Computed values

Formula, Space group, System, Functional, Remark, Result
amorphous InGaZnO4 of low density (5.24 g/cm³), -, "13 non-hydroxyl O atoms (those within 4 Å of the defect) at interstitial H (charge +1; as a hydroxyl; nearest metals Ga at 2.4 Å, Ga at 2.6 Å, In at 2.8 Å, In at 3.1 Å and Zn at 3.3 Å)", r2SCAN meta-GGA, "not checked against measurements; a learned potential made the glass; includes a lasting rearrangement of the glass; without the cell's charged background, about 0.2 eV higher per unit of positive charge", average initial-state O 1s core-level binding energy shift relative to the same atoms in the defect-free structure 0.17 eV
C at the Σ9 (114)[1-10] symmetric tilt grain boundary in fcc Ir, -, "interstitial segregant, 0.8 atoms/nm² of boundary", LAK + Landauer transport, the same calculation in r2SCAN missed its lab check on pure metals' clean boundaries; a lower structure may exist; may not be converged, solute-induced increase in specific grain boundary resistance 0.035 fΩ m²; AR 0.605 fΩ m²; electron reflection coefficient R (mean) 54.9 %; Landauer G/A 0.9077 ×10¹⁵ S/m²
GaN, -, "molybdenum dopant on a gallium site, charge +2, spin 1/2, about Cs symmetry, nucleus: N with 1 Mo at 1.93 Å and 3 Ga at 2.03 Å, 1.93 Å from the atom with the most spin", PBEsol on HSE06 geometries, -, isotropic ¹⁴N hfcc -2.21 MHz; dipolar hyperfine coupling T of ¹⁴N (A∥ = A_iso + 2T) 2.46 MHz; ¹⁴N quadrupole coupling constant e²qQ/h 0.73 MHz; Voronoi spin population of the atom 0.050 electrons
gaseous RuH(CH3O)Cl2(CO)2, -, -, PW6B95-D3(BJ)//ωB97X-D3(BJ), -, singlet–triplet splitting E(T) − E(S) 25.5 kJ/mol
"In-Ga-Zn oxide (amorphous, 3:2:1 metal atomic ratio)", -, "In atom (bonded to 5 O; to 6 O without the defect; 2.42 Å from the defect) at an O vacancy (charge +2; the missing O was bonded to 2 In and 1 Ga; nearest metals Ga at 2.1 Å, In at 2.4 Å, In at 2.4 Å, In at 3.5 Å and Ga at 3.7 Å)", r2SCAN meta-GGA, "not checked against measurements; a learned potential made the glass; without the cell's charged background, about 0.2 eV higher per unit of positive charge; with the core hole its sign may differ", "initial-state ΔBE(In 1s) vs. the In mean in the defect-free film 0.65 eV; In 1s binding energy shift without final-state effects, relative to the same atom in the absence of the defect 0.55 eV"
"fluorinated monoclinic HfO2(001), with 7.6 bridging F per nm²", -, "Si atom (in H6NSi2; bonded to 3 H and N; one of 2 alike) of reacted trisilylamine (split into H6NSi2 (on Hf) and SiH3 (on O)), coverage 0.95 per nm²", r²SCAN ΔSCF on r²SCAN+rVV10 geometries, "its lab check passed, but had no case like this; one of several forms of this termination; the surface is metastable, as it has a lower form; other products may be lower", "Si 2p3/2 binding energy (referenced to the vacuum level of the adsorbate-free surface, calibrated to one measured line) 106.22 eV"
tetragonal O3SrTi, -, "iridium dopant on a titanium site, charge +2, spin 3/2, about C1 symmetry, nucleus: Sr with 12 O at 2.66 to 2.83 Å, 3.37 Å from the atom with the most spin", PBEsol on HSE06 geometries, some of the distortion may be the host's own; the isotropic part lacks core polarization, a_iso(⁸⁷Sr) -1.33 MHz; ⁸⁷Sr anisotropic hyperfine coupling b (A∥ = a + 2b) -0.20 MHz
gas-phase abstraction reaction of O atoms with Al(CH3)2Cl to give Al(CH2)(CH3)Cl and OH, -, -, transition-state theory with Eckart tunneling on ωB97M-V//ωB97X-D3(BJ), "in ωB97M-V at 300 °C it's limited by collisions, so only an upper bound; overstated, as the saddle lies below the reactants; the pair may be trapped as a complex", log10 k_HPL at 100 °C (k in cm³/molecule/s) -9.2; log10 k_HPL at 200 °C (k in cm³/molecule/s) -9.2; log10 k_HPL at 300 °C (k in cm³/molecule/s) -9.1; log10 k_HPL at 400 °C (k in cm³/molecule/s) -9.1
a bilayer of GaSe-type Ga2SSe (Se-Ga-Ga-S from the bottom) on PtSe2 in AbC AbbA stacking, -, "sites lettered from the bottom, anions in capitals, strained to a common lattice", optB86b-vdW, not checked against measurements; sensitive to the choice of valence shells, vertical distance between the nearest atomic planes of adjacent layers 3.050 Å
ZrC, Fm-3m, "B trapped at a vacancy of C, B next to 6 Zr", r2SCAN meta-GGA, -, closest B-Zr contact 2.40 Å; distance from B to the nearest ideal C lattice site (vacant) 0.00 Å
non-crystalline In-Zn oxide of metal composition In:Zn = 1:3, -, "Zn atom (bonded to 4 O; 2.59 Å from the defect) at an O vacancy with one H 4.1 Å away (charge -1; as H on metal; the missing O was bonded to 1 In and 3 Zn; the metals nearest to the vacant site are In at 1.4 Å, Zn at 1.8 Å, Zn at 2.1 Å, Zn at 2.7 Å and Zn at 3.3 Å)", HSE06 on r²SCAN geometries, "such values missed their lab check; a learned potential made the glass; it may ionize in a larger cell; metals trap two of the electrons, and in HSE06 such forms are almost never as stable as charge +1; the sign means little, as η is near 1", zinc-67 quadrupolar coupling C_Q -23.8 MHz
Si-H oxidation in Si(SiH3)F2-H by H2O2 with NH3 in water (Si cluster model), -, "1 mol dm⁻³ preassociated etchant, 3 further water molecules treated explicitly, oxidation in more than one elementary step", ωB97M-V/SMD//B3LYP-D4, "this method missed its lab check; probably too high, as this functional overestimates saddles with a long O-O bond", contribution of the gas-phase electronic energy to Δ‡G at T = 25 °C 53.2 kJ/mol; implicit solvation term in ΔG‡ (25 °C) 41.2 kJ/mol; zero-point vibrational energy (ZPVE) contribution to the Gibbs energy of activation at 25 °C -14.4 kJ/mol; thermal contribution to the activation enthalpy (excluding zero-point energy) at 25 °C 2.2 kJ/mol; entropic barrier −TΔS‡ at 25 °C -4.6 kJ/mol
extra Ir atom in H-free amorphous silicon oxycarbide with 9% C, -, "q = +1, cell-to-cell mean", DD-PBE0 on r²SCAN geometries, not checked against measurements; the glass is a bond-switching model, migration barrier over 10 Å from the lowest-energy site 3.86 eV
"La,Ta-codoped polar orthorhombic HfO2 (Pca2₁) with 6.25% La and 6.25% Ta on the cation sites", -, "(001)-oriented film at +2% epitaxial strain, biaxial, one Hf28La2Ta2O64 special quasirandom structure, uniform switching through the Pbcm phase, oxygen ions passing through the cation planes", DFT (PBEsol), not checked against measurements, "ferroelectric switching barrier 165.3 meV per formula unit; energy of the polarization-reversed state with respect to the starting state, for a fixed dopant arrangement -0.2 meV per formula unit; P_s along c (ΔP/2) 71.9 μC/cm²"
RuCp2 adsorbed on bare α-Al2O3(1-102), -, molecularly adsorbed at 0.82 per nm², r²SCAN+rVV10, -, "d_min(C_ads···Al_surf), nonbonded 2.89 Å; largest change in Ru-C bond length on adsorption 0.014 Å; largest C-C bond length change upon adsorption 0.010 Å"
"barium and tantalum co-doped HfO2, antipolar orthorhombic phase (Pbca), at 6.25% and 12.5% of cation sites, respectively", -, "fully relaxed Hf26Ta4Ba2O64 supercell, one special quasi-random structure", DFT (PBEsol), not checked against measurements, relative energy with respect to the ferroelectric Pca2_1 phase -17.0 meV per formula unit
Ta(CH3O)5 adsorbed on (10-11)-oriented ε-TaN terminated by nitrogen atoms, -, -, detailed balance with unit sticking on r²SCAN+rVV10//rev-vdW-DF2, "the same calculation in rev-vdW-DF2 missed its lab check on binding energies; some starts fell apart, so it may be short-lived", log₁₀ of the desorption rate coefficient in s⁻¹ at 200 °C -31.9; log₁₀ of the desorption rate coefficient in s⁻¹ at 300 °C -22.5; log₁₀ of the desorption rate coefficient in s⁻¹ at 400 °C -15.9
alpha-SnO, P4/nmm, "interstitial H next to interstitial H, charge 0, C4v symmetry, local vibrational mode: the highest of 3, mainly a stretch of H-H", r2SCAN meta-GGA, -, mode frequency (harmonic) 4067 cm^-1; harmonic vibrational frequency of the doubly deuterated defect (both H → D) 2877 cm^-1
α-cristobalite SiO2(101) surface with a single-silanol density of 4.9 nm⁻², -, "reaction O-V(NMe2)3* → O-VH(NMe2)2* + MeN=CH2 (β-hydride elimination; following O-H* + V(NMe2)4 → O-V(NMe2)3* + HNMe2; the grafted V is bonded to one O of the surface), surface cell area 1.63 nm²", ωB97M-V//r²SCAN+rVV10 with a CCSD(T) cluster correction, not checked against measurements; the initial surface has a lower form; the reference surface isn't in its lowest form, reaction energy including product desorption 2.16 eV; energy change of reaction up to the adsorbed products 1.16 eV
gaseous Si2F6, -, name: hexafluorodisilane, binary-encounter-Bethe (BEB) theory on G0W0 levels//ωB97X-D3(BJ), not checked against measurements, total electron impact ionisation cross-section at 15 eV 0.0849 Å²; total electron impact ionisation cross-section at 20 eV 1.12 Å²; total electron impact ionisation cross-section at 30 eV 4.56 Å²; total electron impact ionisation cross-section at 50 eV 8.39 Å²; total electron impact ionisation cross-section at 70 eV 10.1 Å²; total electron impact ionisation cross-section at 100 eV 10.9 Å²
clean Si0.5Ge0.5(100)-p(2×2) with buckled dimers, -, "O atom (in C4H10AlO; bonded to C and Al, and to Si of the surface) of reacted AlMe2(OiPr) (split into C4H10AlO (on Ge and Si) and CH3 (on Si)), θ = 0.82 nm⁻²", HSE06 ΔSCF on r²SCAN+rVV10 geometries, "its lab check passed, but had no case like this; one random arrangement of the alloy; other products may be lower", "O 1s binding energy (referenced to the vacuum level of the adsorbate-free surface, calibrated to one measured line) 538.00 eV"
"In-Ga-Zn oxide (amorphous, 3:1:1 metal atomic ratio)", -, "In atom (bonded to 5 O; 2.97 Å from the defect) at an O vacancy with one H 3.9 Å away (charge +1; as H on metal; the missing O was bonded to 1 In and 3 Zn; the metals nearest to the vacant site are Zn at 2.0 Å, Zn at 2.1 Å, Zn at 2.4 Å, In at 2.5 Å and In at 3.0 Å)", LAK on r²SCAN geometries, "such values missed their lab check, which had only other elements; a learned potential made the glass", QCC C_Q for In-115 -169 MHz
Cu(dmap) adsorbed on Al/Cu-terminated θ-CuAl2(101), -, dmap: 1-dimethylamino-2-propoxide, rev-vdW-DF2, -, length of the Cu–N bond in the adsorbed state 2.14 Å; maximum C-N bond length within the adsorbate 1.49 Å
polar orthorhombic (Pca21) Hf0.5Zr0.5O2 with Al on 6.25% of the cation sites and F on 3.12% of the anion sites, -, "stress-free, one quasi-random Hf15Zr15Al2O62F2 cell", r²SCAN+rVV10, -, ρ 7.980 g/cm3; effective infrared-active mode frequency 306 cm^-1